Task: estimate the r²SCAN+D4 result for cinnabar HgTe (P3121).
Answer: relative mass taken up as O2 in the first step 9.7 %

Q: What does DFT-r2SCAN give for As2P2Te (P212121)?
A: The relative mass taken up as O2 in the first step is 23.6 %.

Q: What does r²SCAN+rVV10 give for K2Te3 (Cmc21)?
A: The relative mass taken up as O2 in the first step is 5.2 %.

Task: estimate the r²SCAN+rVV10 result for Na2CdTiS4 (P2/c).
Answer: relative mass taken up as O2 in the first step 9.6 %

Q: What does DFT-r2SCAN give for Ho2NiPt7 (I4/mmm)?
A: The relative mass taken up as O2 in the first step is 0.5 %.

Task: estimate the r²SCAN+rVV10 result for Cs3Sb2Te3 (R3).
Answer: relative mass taken up as O2 in the first step 2.3 %

Q: What does r²SCAN+rVV10 give for KLa2CuTe6 (C2/c)?
A: The relative mass taken up as O2 in the first step is 0.7 %.

Q: What does r²SCAN+rVV10 give for CsNa5As2 (Immm)?
A: The relative mass taken up as O2 in the first step is 4.0 %.